Simulation summary

## benzotriazole adsorbed on bare cubic TaN(100), distorted, molecular adsorption, coverage 0.65 nm⁻²
r2SCAN+rVV10 results
remark: the thin slab distorts; the surface is metastable, as it has a lower form
shortest bond from adsorbate N to surface Ta: 2.11 Å
largest change in N-N bond length on adsorption: 0.155 Å
largest change in C-N bond length on adsorption: 0.076 Å
largest change in C-C bond length on adsorption: -0.017 Å